DFT results

HfSi2O6 (space group C222) by BLYP => average volume per atom 17.6 Å3/atom
CuAlPBr, sheet, -1% biaxial strain in its plane by DFT (PBE) => strain energy per atom 1.530 meV per atom, average in-plane stress (tensile positive) -0.665 N/m